First-principles data

ScTaFeCo (space group F-43m) by r2SCAN → sizes of spin moments (with spin-orbit coupling, Sc) 0.26 μB, sizes of spin moments (with spin-orbit coupling, Ta) 0.38 μB, sizes of spin moments (with spin-orbit coupling, Fe) 1.20 μB, sizes of spin moments (with spin-orbit coupling, Co) 1.22 μB, net spin moment (with spin-orbit coupling) 1.12 μB per formula unit